Within PBEsol ΔSCF on r²SCAN+rVV10 geometries, an N atom (in C5H15N2Si; bonded to 2 C and Si) of the adsorbed product of the step O-H* + SiMe2(NMe2)2 → O-SiMe(NMe2)2* + CH4 on (101) surface of α-cristobalite SiO2 with a single-silanol density of 4.9 nm⁻² (areal coverage of 0.61 per square nanometer) (remark: not checked against measurements; the product may have lower forms) is found to have a N 1s XPS chemical shift vs. N bonded to 2 C and one Si in gas-phase BDMADMS of 0.30 eV.